Simulation summary

At the r2SCAN level, Cu2 Pr1 Sn2 (P4/nmm) shows a 5p-projected electron count per Sn site in the occupied bands of 3.1 and a Sn 5p-band center vs. EF (occupied states) of -3.02 eV.
At the r2SCAN+rVV10 level, ikunolite (Bi4S3) shows a 6s-projected electron count per Bi site in the occupied bands of 1.9, a Bi 6s-band center vs. EF (occupied states) of -10.96 eV, a 6p-projected electron count per Bi site in the occupied bands of 2.6, a 3p-projected electron count per S site in the occupied bands of 4.6 and a S 3p-band center vs. EF (occupied states) of -3.79 eV.
At the r2SCAN level, Pt1 Si1 Y2 (P2_1/m) shows a 4d-projected electron count per Y site in the occupied bands of 2.0, an Y 4d-band center vs. EF (occupied states) of -2.47 eV, a 5d-projected electron count per Pt site in the occupied bands of 8.9, a Pt 5d-band center vs. EF (occupied states) of -3.72 eV, a 3p-projected electron count per Si site in the occupied bands of 3.3 and a Si 3p-band center vs. EF (occupied states) of -2.38 eV.
At the r2SCAN+U level, MgNi2TeO6 (P21/c) shows a 3d-projected electron count per Ni site in the occupied bands of 8.2, a barycentre of the filled part of the Ni 3d band referenced to the valence band edge Ev of -2.51 eV, a 5s-projected electron count per Te site in the occupied bands of 0.7, a barycentre of the filled part of the Te 5s band referenced to the valence band edge Ev of -9.67 eV, a 5p-projected electron count per Te site in the occupied bands of 1.2 and a barycentre of the filled part of the Te 5p band referenced to the valence band edge Ev of -5.70 eV.
At the r2SCAN level, Ag6MgF8 (R-3) shows a 4d-projected electron count per Ag site in the occupied bands of 9.9, a barycentre of the filled part of the Ag 4d band referenced to the valence band edge Ev of -1.13 eV, a 2p-projected electron count per F site in the occupied bands of 5.7 and a barycentre of the filled part of the F 2p band referenced to the valence band edge Ev of -3.48 eV.
At the r2SCAN+rVV10 level, Ce3 In1 Na3 S8 (R-3m) shows a 3p-projected electron count per S site in the occupied bands of 4.7 and a S 3p-band center vs. EF (occupied states) of -2.53 eV.
According to r2SCAN+U+rVV10, I4 In2 Mn1 (P2_1/m) has a 3d-projected electron count per Mn site in the occupied bands of 5.2, a barycentre of the filled part of the Mn 3d band referenced to the valence band edge Ev of -4.24 eV, a 5s-projected electron count per In site in the occupied bands of 2.0, a barycentre of the filled part of the In 5s band referenced to the valence band edge Ev of -2.92 eV, a 5p-projected electron count per In site in the occupied bands of 1.0 and a 5p-projected electron count per I site in the occupied bands of 5.4.
At the r2SCAN level, F1 K3 Mo1 O4 (Pnma) shows a 3p-projected electron count per K site in the occupied bands of 6.0, a barycentre of the filled part of the K 3p band referenced to the valence band edge Ev of -10.44 eV, a 4d-projected electron count per Mo site in the occupied bands of 3.5, a barycentre of the filled part of the Mo 4d band referenced to the valence band edge Ev of -2.92 eV, a 2p-projected electron count per O site in the occupied bands of 4.9 and a barycentre of the filled part of the O 2p band referenced to the valence band edge Ev of -1.22 eV.
At the r2SCAN level, Ba5 Eu1 (Cmmm) shows a 5p-projected electron count per Ba site in the occupied bands of 6.0, a Ba 5p-band center vs. EF (occupied states) of -14.65 eV, a 5d-projected electron count per Eu site in the occupied bands of 1.5, a Eu 5d-band center vs. EF (occupied states) of -0.55 eV, a 4f-projected electron count per Eu site in the occupied bands of 7.0 and a Eu 4f-band center vs. EF (occupied states) of -0.48 eV.
At the r2SCAN level, Fe1 Mn3 N4 (I-42m) shows a 3d-projected electron count per Mn site in the occupied bands of 5.2, a Mn 3d-band center vs. EF (occupied states) of -3.69 eV, a 3d-projected electron count per Fe site in the occupied bands of 6.3, a Fe 3d-band center vs. EF (occupied states) of -3.38 eV, a 2p-projected electron count per N site in the occupied bands of 4.3 and a N 2p-band center vs. EF (occupied states) of -4.90 eV.
At the r2SCAN+rVV10 level, C14H26N2O8 (C2) shows a 2p-projected electron count per C site in the occupied bands of 2.7, a barycentre of the filled part of the C 2p band referenced to the valence band edge Ev of -4.16 eV, a 1s-projected electron count per H site in the occupied bands of 0.6, a barycentre of the filled part of the H 1s band referenced to the valence band edge Ev of -4.94 eV, a 2p-projected electron count per O site in the occupied bands of 4.7 and a barycentre of the filled part of the O 2p band referenced to the valence band edge Ev of -2.90 eV.
According to r2SCAN, C1 Ca2 Mn2 Si2 (C2/m) has a 3d-projected electron count per Mn site in the occupied bands of 5.7, a Mn 3d-band center vs. EF (occupied states) of -3.01 eV, a 3p-projected electron count per Si site in the occupied bands of 3.6, a Si 3p-band center vs. EF (occupied states) of -2.81 eV, a 2p-projected electron count per C site in the occupied bands of 3.5 and a C 2p-band center vs. EF (occupied states) of -3.49 eV.
According to r2SCAN+rVV10, C12H12O2S (P1) has a 3p-projected electron count per S site in the occupied bands of 4.0 and a barycentre of the filled part of the S 3p band referenced to the valence band edge Ev of -2.10 eV.
At the r2SCAN level, Ga1 Ni2 Zn1 (P4/mmm) shows a 3d-projected electron count per Ni site in the occupied bands of 9.0, a Ni 3d-band center vs. EF (occupied states) of -2.03 eV, a 3d-projected electron count per Zn site in the occupied bands of 10, a Zn 3d-band center vs. EF (occupied states) of -7.53 eV, a 4s-projected electron count per Ga site in the occupied bands of 1.2 and a Ga 4s-band center vs. EF (occupied states) of -7.82 eV.
According to r2SCAN, Ag3 Zn5 (Cmmm) has a 4d-projected electron count per Ag site in the occupied bands of 9.9, an Ag 4d-band center vs. EF (occupied states) of -5.58 eV, a 3d-projected electron count per Zn site in the occupied bands of 10 and a Zn 3d-band center vs. EF (occupied states) of -7.95 eV.
At the r2SCAN+U level, Cr(PO4)(OH) (P-1) shows a 2p-projected electron count per O site in the occupied bands of 4.9 and an O 2p-band center vs. EF (occupied states) of -3.63 eV.
According to r2SCAN, Fe4 Ga1 Rh2 Si1 (P-4m2) has a 4p-projected electron count per Ga site in the occupied bands of 2.6, a Ga 4p-band center vs. EF (occupied states) of -4.02 eV, a 3p-projected electron count per Si site in the occupied bands of 3.0 and a Si 3p-band center vs. EF (occupied states) of -4.70 eV.
At the r2SCAN level, Ce1 F8 K3 (Pm-3m) shows a 2p-projected electron count per F site in the occupied bands of 5.5 and a F 2p-band center vs. EF (occupied states) of -1.11 eV.
At the r2SCAN level, Al2 Au1 Ba1 (R-3m) shows a 5p-projected electron count per Ba site in the occupied bands of 6.0, a Ba 5p-band center vs. EF (occupied states) of -14.02 eV, a 5d-projected electron count per Au site in the occupied bands of 9.6, an Au 5d-band center vs. EF (occupied states) of -5.62 eV, a 3p-projected electron count per Al site in the occupied bands of 2.6 and an Al 3p-band center vs. EF (occupied states) of -2.93 eV.
At the r2SCAN level, ScHfCoRh (F-43m) shows a 4d-projected electron count per Rh site in the occupied bands of 8.3 and a Rh 4d-band center vs. EF (occupied states) of -3.31 eV.
At the r2SCAN+U+rVV10 level, Br1 Cl1 I2 Ti2 (Pmn2_1) shows a 3p-projected electron count per Cl site in the occupied bands of 5.5 and a barycentre of the filled part of the Cl 3p band referenced to the valence band edge Ev of -4.50 eV.
According to r2SCAN, Ge3 Ir2 La3 (Cmcm) has a 5d-projected electron count per La site in the occupied bands of 2.1, a La 5d-band center vs. EF (occupied states) of -2.38 eV, a 4f-projected electron count per La site in the occupied bands of 0.2, a La 4f-band center vs. EF (occupied states) of -1.71 eV, a 5d-projected electron count per Ir site in the occupied bands of 8.0 and an Ir 5d-band center vs. EF (occupied states) of -2.71 eV.
At the r2SCAN level, Ca2PdCu3Sn4 (P-4m2) shows a 5p-projected electron count per Sn site in the occupied bands of 3.3 and a Sn 5p-band center vs. EF (occupied states) of -2.87 eV.
At the r2SCAN level, Ac1 Ce1 O2 Sb1 (I4mm) shows a 5f-projected electron count per Ac site in the occupied bands of 0.4, an Ac 5f-band center vs. EF (occupied states) of -3.46 eV, a 5s-projected electron count per Sb site in the occupied bands of 1.6, a Sb 5s-band center vs. EF (occupied states) of -8.61 eV, a 5p-projected electron count per Sb site in the occupied bands of 3.6 and a Sb 5p-band center vs. EF (occupied states) of -1.60 eV.